Computed values

When an N atom (in C6H18N3Zr; bonded to 2 C and Zr, and to Hf of the surface) of the adsorbed product of the step O-H* + Zr(NMe2)4 → O-Zr(NMe2)3* + HNMe2 on hydroxylated monoclinic HfO2(-111), with 2.3 terminal OH, 2.3 bridging OH and 2.3 H2O per nm² (coverage 0.76 per nm²) is calculated with r²SCAN ΔSCF on r²SCAN+rVV10 geometries (remark: its lab check passed, but had no case like this; the product may have lower forms), the core-level N 1s binding energy (from the vacuum level of the adsorbate-free surface, calibrated to one measured line) is 403.08 eV.